We ran LDA on a bilayer of PtSSe (Se-Pt-S from the bottom) on H-MoTe2 sliding from AbA BcA to AbA CaB stacking (stacking listed bottom to top, anions in uppercase, layers strained to a common in-plane lattice constant) (remark: not checked against measurements) and found that its lattice constant is 3.526 angstrom, its Δ(V_vac,top − V_vac,bottom) is 201.4 mV, its magnitude of ΔP_2D/2 on switching (out-of-plane dipole per unit area) is 0.892 pC/m, its sliding barrier (out of AbA BcA stacking) is 29.04 meV per unit cell, its sliding barrier per area (out of AbA BcA stacking) is 2.697 meV/Å² and its sliding energy barrier from AbA CaB stacking is 24.77 meV per unit cell.